Computed values

| Crystal | System | Theory | Remark | EB(C 1s) (adsorbate-free surface E_vac = 0, calibrated to one experimental line) [eV] |
|---|---|---|---|---|
| (101) surface of α-cristobalite SiO2 with a single-silanol density of 4.9 nm⁻² | C atom (in a molecule with no bond to the surface; bonded to 3 H and N; one of 4 alike) of intact adsorbed SiH2(NMe2)2, adsorbed at an areal density of 0.61/nm² | r2SCAN ΔSCF on r2SCAN+rVV10 geometries | its lab check passed, but had no case like this | 291.65 |
| pristine monoclinic HfO2(-111) | C atom (in C4H12NSi; bonded to 2 H, N and C; one of 2 alike) of the adsorbed product of the step SiH2(NEt2)2 → SiH2(NEt2)* + NEt2*, adsorbed at an areal density of 0.76/nm² | PBEsol ΔSCF on r2SCAN+rVV10 geometries | its lab check passed, but had no case like this; the product may have lower forms | 291.21 |